formula & symmetry & method & K_0 [GPa] \\
\hline
rhombohedral CuO2Sc & - & r2SCAN+U & 148 \\
yavapaiite-type BaGeO8P2 & C2/m & r2SCAN+U & 82 \\
Co3Fe2Ga & P-3m1 & r²SCAN & 206 \\
Cu3Ti2 & I4/mmm & r²SCAN & 147 \\
AsCoTa4 & I422 & r2SCAN+rVV10 & 240 \\
F3Mn2O & Imma & r2SCAN+U & 127 \\
Sc5Si2Te2 & Cmce & r²SCAN & 76 \\
MnTa & Pm-3m & r²SCAN & 254 \\